DFT results

At the r²SCAN+rVV10 level, CdAtBr (space group P21/m) shows an average Bader volume per Cd atom of 18.5 Å3, an average Bader volume per At atom of 46.8 Å3 and an average Bader volume per Br atom of 37.2 Å3.

According to r²SCAN+U, VOF2 (vanadium oxydifluoride) (space group Cc) has a distance between the nearest vanadium and oxygen atoms of 1.61 Å and a distance between the nearest vanadium and fluorine atoms of 1.94 Å.